TiRu2IrCo4 (space group C2/m, #12), neutral Ti vacancy, 32 atoms per supercell
functional: r²SCAN
mean radial shift ⟨Δr⟩ of the defect's first neighbours (negative if inward): -0.063 Å
largest host-atom relaxation distance: 0.071 Å

In2PAs (space group P3m1, #156), neutral P vacancy, 36 atoms per supercell
functional: r²SCAN
mean radial shift ⟨Δr⟩ of the defect's first neighbours (negative if inward): -0.221 Å
largest host-atom relaxation distance: 0.687 Å

Ca2CoIn8 (space group P4/mmm, #123), neutral Ca vacancy, 33 atoms per supercell
functional: r²SCAN
mean radial shift ⟨Δr⟩ of the defect's first neighbours (negative if inward): -0.098 Å
largest host-atom relaxation distance: 0.175 Å

PdRh2Se4 (space group I4_1/amd, #141), neutral Pd vacancy, 28 atoms per supercell
functional: r²SCAN
mean radial shift ⟨Δr⟩ of the defect's first neighbours (negative if inward): -0.029 Å
largest host-atom relaxation distance: 0.048 Å

Ti2RuRh (space group Fm-3m, #225), neutral Ru vacancy, 32 atoms per supercell
functional: r²SCAN
mean radial shift ⟨Δr⟩ of the defect's first neighbours (negative if inward): -0.060 Å
largest host-atom relaxation distance: 0.060 Å

Cr3Co (space group Pm-3n), neutral Co vacancy, 32-atom cell
functional: r²SCAN
mean radial shift ⟨Δr⟩ of the defect's first neighbours (negative if inward): -0.046 Å
largest host-atom relaxation distance: 0.047 Å

orthorhombic La2CoO4, neutral Co vacancy, 28 atoms per supercell
functional: r²SCAN
mean radial shift ⟨Δr⟩ of the defect's first neighbours (negative if inward): 0.093 Å
largest host-atom relaxation distance: 0.154 Å

CuInAl4O8 (space group F-43m, #216), neutral Al-on-In antisite, 56 atoms per supercell
functional: r²SCAN
mean radial shift ⟨Δr⟩ of the defect's first neighbours (negative if inward): -0.201 Å
largest host-atom relaxation distance: 0.201 Å

Ti4Nb3 (space group P21/m), neutral Nb vacancy (site 2 of 3), 28-atom cell
functional: r²SCAN
mean radial shift ⟨Δr⟩ of the defect's first neighbours (negative if inward): -0.091 Å
largest host-atom relaxation distance: 0.698 Å

Y8InSn5 (space group I-4, #82), neutral Y vacancy (site 1 of 2), 28 atoms per supercell
functional: r²SCAN
mean radial shift ⟨Δr⟩ of the defect's first neighbours (negative if inward): -0.103 Å
largest host-atom relaxation distance: 0.438 Å

KBa2BiO (space group P4/mmm, #123), neutral Bi vacancy, 40 atoms per supercell
functional: r²SCAN
mean radial shift ⟨Δr⟩ of the defect's first neighbours (negative if inward): 0.050 Å
largest host-atom relaxation distance: 0.120 Å

Ta2NbCN2 (space group Cm, #8), neutral Ta vacancy (site 3 of 4), 36 atoms per supercell
functional: r²SCAN
mean radial shift ⟨Δr⟩ of the defect's first neighbours (negative if inward): 0.157 Å
largest host-atom relaxation distance: 0.198 Å